Ge1 Pt10 Si1 (P-1, no. 2) was studied in HSE12, where its DOS near E_F (about ±0.4 eV) equals 0.517 states/eV per atom.
Within HSE06, Fe2 Ni1 Si1 (Imm2, no. 44) is found to have a DOS near E_F (about ±0.4 eV) of 0.152 states/eV per atom, a spin polarisation of the electronic states near the Fermi level of 60.13 % and a largest local spin magnetic moment μ_spin of 3.245 μ_B.
Within optB88-vdW, Co2 Cu2 Ni1 Ta1 (Imm2, no. 44) is found to have a DOS near E_F (about ±0.4 eV) of 0.956 states/eV per atom, a spin polarisation of the electronic states near the Fermi level of -28.68 %, a largest local spin magnetic moment μ_spin of 0.736 μ_B and a mixing enthalpy with respect to F-43m TaNiCu4 and F-43m TaNiCo4 of 40.53 meV/atom.
Within PBEsol, Cd5 Mg1 Sn2 Zn4 (I4/mmm, no. 139) is found to have a DOS near E_F (about ±0.4 eV) of 0.339 states/eV per atom and a maximum zone-centre vibrational frequency of the computational cell of 212.7 1/cm.